Within r2SCAN+rVV10, Mn_4/MgO(100) (clean surface) (energetically preferred 3D or upright adsorption geometry) is found to have a closest Mn···Mn contact within the cluster of 2.55 Å, a shortest bond length to surface O of 2.03 Å, a qB(cluster) of -0.05 e, a net Hirshfeld spin moment of the cluster of 7.8 μ_B and an energy to detach the cluster from the support with its shape held frozen (positive if bound) of 3.06 eV.
Within r2SCAN+rVV10, Mn_2 cluster adsorbed on a freestanding MoS2 monolayer with a top-side S vacancy concentration of 1/16 (most stable flat-lying geometry) (remark: the flat form isn't level) is found to have a closest Mn···Mn contact within the cluster of 2.62 Å, a shortest bond length to surface S of 2.53 Å, a qB(cluster) of 1.05 e, a net Hirshfeld spin moment of the cluster of 0.7 μ_B and an energy to detach the cluster from the support with its shape held frozen (positive if bound) of 4.66 eV.
Within DFT (PBEsol), a 6-atom manganese cluster adsorbed on θ-TaN(0001) whose next N sites are all filled by NH (energetically preferred 3D or upright adsorption geometry) (remark: its magnetic state differs between methods; an idealized termination) is found to have a closest Mn···Mn contact within the cluster of 2.25 Å, a shortest bond length to surface N of 1.92 Å, a qB(cluster) of 1.76 e, a net Hirshfeld spin moment of the cluster of 1.4 μ_B and an energy to detach the cluster from the support with its shape held frozen (positive if bound) of 6.73 eV.